DFT results

We ran ωB97M-V//r2SCAN+rVV10 on the reaction O-H* + Hf(NMe2)4 → O-Hf(NMe2)3* + HNMe2 (Hf(NMe2)4 = tetrakis(dimethylamido)hafnium) at a full inhibitor layer of pivalic acid (bound by tBuCOOH + OH* → C5H9O2* + H2O; 2.8 per nm²) on a-SiO$_2$ (4.1 OH/nm²) (1.45 nm² supercell) (remark: not checked against measurements; an unconfirmed saddle; one patch of a glass that a learned potential made; the slab has a lower form) and found that its apparent barrier (transition state vs. separated reactants) is -0.65 eV and its reaction barrier from the adsorbed state is 0.20 eV.